First-principles data

EAM (force field) predicts that Co4Pt (space group Immm, No. 71) has a lowest optical phonon at the zone centre (negative if imaginary) of 74.97 cm⁻¹.

DFT-PBEsol gives SnGeSi4 (space group P3m1) a bulk modulus of 75 GPa.

B3PW91 gives In2AlGaPAs3 (space group Cm, No. 8) a calculated smallest direct gap of 1.555 eV.

MACE-MPA-0 (machine-learned potential) gives AgPdCuSn (space group I-4m2, No. 119) a lowest optical phonon at the zone centre (negative if imaginary) of 83.90 cm⁻¹.

r2SCAN-L predicts that Ti3ZnB4 (space group Pmmm, No. 47) has a density of states within about 0.2 eV of the Fermi level of 0.198 states/eV per atom.

DFT (LDA) gives Au5Sn (space group R32) (remark: without LO-TO splitting) a highest zone-center phonon frequency of 167 cm-1.

PET-OMat-S (machine-learned potential) predicts that W3Cu2 (space group I4/mmm) has a lowest optical phonon at the zone centre (negative if imaginary) of 100.2 cm⁻¹.

DFT-PBEsol predicts that Al4Se3Po2 (space group C2/m, No. 12) (remark: without LO-TO splitting) has a highest zone-center phonon frequency of 306 cm-1.

DFT-r2SCAN gives Ta2VCN2 (space group Pm) a mean distance from the V site to its 6 nearest neighbours of 2.099 Å.

DFT-HSE06 gives MgHgBeS3 (space group Imm2, No. 44) a calculated band gap of 2.59 eV.

DFT-r2SCAN gives Y2Co2In (space group Immm, No. 71) a calculated band gap of 0.00 eV.

GW (G₀W₀@r2SCAN) predicts that RbAlTe2 (space group I4/mcm, No. 140) has a calculated band gap of 3.20 eV.

r2SCAN+SOC gives ordered PbS0.25Te0.75 (space group C2/m, No. 12) a volume of 32.5 Å³/atom.

HLE17 predicts that Ga4AlAs5 (space group Imm2) has a mean electron effective mass of 0.06 m_e.

OFR2 gives Ti3TaAl2C2 (space group P3m1) a volume of 13.8 Å³/atom.

DFT-r2SCAN gives KRbBi2S4 (space group C2, No. 5) (remark: without LO-TO splitting) a highest zone-center phonon frequency of 294 cm-1.